First-principles data

We ran DFT (LDA) on the sodium aluminum sulfide NaAlS2 (C2/c) and found that its CBM effective mass is 0.26 m0.
We ran HSE06+D3(BJ) on the hafnium niobium sulfide HfNb2S6 (P-31m) and found that its bulk modulus is 56 GPa.
When the calcium vanadium oxide Ca3VO4 (P2/c) is calculated with DFT-PBEsol, the hole eff. mass (directional harmonic avg.) is 3.082 m0, the G_VRH is 86.19 GPa, the Young's modulus (Voigt–Reuss–Hill average) is 212.5 GPa, the max. atomic spin moment ms is 2.114 μB and the Poisson's ratio (Voigt–Reuss–Hill average) is 0.233.
We ran DFT-HSE06 on ordered In0.5Al0.5As0.25P0.75 (P3m1) (remark: without LO-TO splitting) and found that its maximum zone-center phonon frequency (no LO-TO splitting) is 443 1/cm.
Experiment gives unstrained CaF2 (Fm-3m) an exciton binding energy of 1 eV (single crystal, from exciton peak to conduction band bottom, spectra accuracy about 0.6 eV, X-ray emission/quantum yield spectra). Experiment gives unstrained CaF2 (fluorspar, Fm-3m) a refractive index of 1.434 (at 589 nm). We ran HSE06+BSE on CaF2 (Fm-3m) (+1.12% shear strain between [001] and [110]) and found that its binding energy of the first direct exciton is 1.315 eV, its spectral position of the lowest-energy bright exciton is 8.375 eV and its n(589 nm) with excitonic effects is 1.573.
We ran PET-MAD-S 1.6+D3(BJ) (machine-learned potential) on SrN3Br (P21/m) and found that its ΔHf is -1.03 eV/atom.
We ran HISS on the mercury arsenide HgAs2 (Pna21) and found that its hole eff. mass (directional harmonic avg.) is 0.301 m0.
We ran revM11 on BaSiS3 (C2/m) and found that its calculated lowest direct bandgap is 9.063 eV.
When HfTa2Ge2Si4 (C222) is calculated with DFT-HSE06, the calculated energy gap is 0.00 eV.
We ran DFT-PBEsol on W2Ru3Al3 intermetallic (P-6m2) and found that its G_VRH is 72.44 GPa, its Young's modulus (Voigt–Reuss–Hill average) is 196.9 GPa, its C11 is 335.8 GPa, its C12 is 164.9 GPa, its C13 is 170.0 GPa and its C33 is 423.6 GPa.
When Cd2HgZnTe4 (Pmm2) is calculated with DFT-PBEsol, the ΔHf is -0.32 eV/atom.
When CuScSe2 (I-42d) is calculated with DFT-HSE06, the ΔHf is -1.19 eV/atom.